Computed values

## SrZrN2 (I-42d), at 3 GPa
r²SCAN results
m$_h$* (harmonic average over directions): 1.069 m0

## SnPtS$_2$Se$_2$ (Pm, no. 6)
rev-vdW-DF2 results
m$_h$* (harmonic average over directions): 0.603 m0

## C$_6$H$_4$F$_4$Br$_2$N$_2$ (P$\bar{1}$, no. 2), in the unit cell of C$_6$H$_4$F$_4$I$_2$N$_2$
LDA results
remark: doubtful
m$_h$* (harmonic average over directions): 2.825 m0

## C$_{26}$H$_{26}$Br$_2$N$_2$O$_3$ (P$\bar{1}$, no. 2)
PBEsol+D3(BJ) results
remark: doubtful
m$_h$* (harmonic average over directions): 2.142 m0